DFT results

| compound | space group | system | method | remark | Griffith mode-I fracture toughness (lowest over the crack front's directions) [MPa m^0.5] | Griffith mode-I fracture toughness (highest over the crack front's directions) [MPa m^0.5] |
|---|---|---|---|---|---|---|
| germanium(II) telluride | R3m, #160 | cleavage along the (0001) plane, polar rhombohedral modification | DFT (r2SCAN) | this method missed its lab check; may depend on the slab's thickness; leaves out plastic flow and lattice trapping | 0.14 | 0.143 |
| tantalum(III) nitride | P-6m2, #187 | cleavage along the (01-12) plane, structure type: WC | DFT (r2SCAN) | this method missed its lab check; r2SCAN probably overstates the clean faces' magnetism; leaves out plastic flow and lattice trapping | 2.09 | 2.14 |
| boron monophosphide | F-43m, #216 | cleavage along the (110) plane | DFT (r2SCAN) | this method missed its lab check; leaves out plastic flow and lattice trapping | 1.26 | 1.31 |
| elemental bismuth | R-3m, #166 | cleavage along the (10-11) plane, A7-type structure | DFT (r2SCAN) | this method missed its lab check; may depend on the slab's thickness; leaves out plastic flow and lattice trapping | 0.177 | 0.213 |
| HfS2 | P-3m1 | cleavage on the (10-10) plane, 1T polytype | r2SCAN+rVV10 | this method missed its lab check; may depend on the slab's thickness; leaves out plastic flow and lattice trapping | 0.334 | 0.481 |